## a-InGaZnO (In:Ga:Zn = 3:1:1), In atom (neighbours O at 2.05, 2.06, 2.11, 2.14 and 2.60 Å; nearest metal Ga at 3.09 Å; 2.29 Å from the defect) at an O vacancy with one H 2.9 Å away (charge 0; as H on metal; the missing O was bonded to 2 In, 1 Ga and 1 Zn; the metals nearest to the vacant site are Ga at 1.6 Å, In at 2.2 Å, In at 2.3 Å, Zn at 2.4 Å and Ga at 3.2 Å)
HSE06 on r2SCAN geometries results
remark: not checked against measurements; a learned potential made the glass; the structure isn't a minimum in HSE06; it may ionize in a larger cell; this method's Ga and In couplings were 30 to 70% too small in two measured radicals; the isotropic part lacks core polarization; this form is never the stable one in HSE06
isotropic ¹¹⁵In hyperfine coupling: 80.3 MHz
principal ¹¹⁵In hyperfine value (smallest in size): 74.0 MHz
principal ¹¹⁵In hyperfine value (middle in size): 75.1 MHz
principal ¹¹⁵In hyperfine value (largest in size): 91.8 MHz

## amorphous In-Ga-Zn oxide (In:Ga:Zn = 2:1:1), In atom (neighbours O at 2.08, 2.15, 2.18, 2.18, 2.22 and 2.30 Å; nearest metal Zn at 2.93 Å; 4.99 Å from the defect) at an O vacancy holding one H (charge 0; as H on metal; the missing O was bonded to 2 In and 1 Ga; nearest metals In at 1.7 Å, Ga at 2.0 Å, In at 2.2 Å, Zn at 3.8 Å and In at 3.9 Å)
LAK on r2SCAN geometries results
remark: not checked against measurements; a learned potential made the glass; it may ionize in a larger cell; the isotropic part lacks core polarization; this form is never the stable one in HSE06
isotropic ¹¹⁵In hyperfine coupling: 17.8 MHz
principal ¹¹⁵In hyperfine value (smallest in size): 16.6 MHz
principal ¹¹⁵In hyperfine value (middle in size): 16.9 MHz
principal ¹¹⁵In hyperfine value (largest in size): 20.0 MHz

## a-InGaZnO (In:Ga:Zn = 4:2:3), In atom (neighbours O at 2.06, 2.07, 2.10, 2.15 and 2.34 Å; nearest metal Ga at 2.97 Å; 4.13 Å from the defect) at an O vacancy with one H 3.1 Å away (charge 0; as H on metal; the missing O was bonded to 1 In, 1 Ga and 2 Zn; the metals nearest to the vacant site are Zn at 1.9 Å, In at 2.2 Å, In at 2.4 Å, Ga at 2.7 Å and Ga at 3.4 Å)
HSE06 on r2SCAN geometries results
remark: not checked against measurements; a learned potential made the glass; it may ionize in a larger cell; this method's Ga and In couplings were 30 to 70% too small in two measured radicals; the isotropic part lacks core polarization; this form is never the stable one in HSE06
isotropic ¹¹⁵In hyperfine coupling: 121 MHz
principal ¹¹⁵In hyperfine value (smallest in size): 117 MHz
principal ¹¹⁵In hyperfine value (middle in size): 118 MHz
principal ¹¹⁵In hyperfine value (largest in size): 128 MHz

## a-InGaZnO (In:Ga:Zn = 3:2:1), In atom (neighbours O at 2.06, 2.06, 2.14, 2.25 and 2.26 Å; nearest metal Ga at 2.89 Å; 2.01 Å from the defect) at an O vacancy with one H 3.4 Å away (charge 0; as H on metal; the missing O was bonded to 2 In and 2 Ga; the metals nearest to the vacant site are Ga at 1.9 Å, In at 2.0 Å, Zn at 2.2 Å, Ga at 2.9 Å and Zn at 3.7 Å)
HSE06 on r2SCAN geometries results
remark: not checked against measurements; a learned potential made the glass; this method's Ga and In couplings were 30 to 70% too small in two measured radicals; the isotropic part lacks core polarization; this form is never the stable one in HSE06
isotropic ¹¹⁵In hyperfine coupling: 398 MHz
principal ¹¹⁵In hyperfine value (smallest in size): 372 MHz
principal ¹¹⁵In hyperfine value (middle in size): 376 MHz
principal ¹¹⁵In hyperfine value (largest in size): 446 MHz